Simulation summary

Calculations on Gd₃RbF₁₀ (space group P6₃mc) (temperature: 300 K) with r2SCAN yield a frequency below which heat is carried (50%) of 40 cm-1 and a frequency below which heat is carried (90%) of 84 cm-1.

Calculations on dolomite-type SrSnB₂O₆ with r2SCAN yield a strongest infrared line of 1241 cm-1, a strongest infrared line's intensity of 5572 km/mol, a total infrared intensity of 8031 km/mol and a highest polar longitudinal frequency of 1392 cm-1.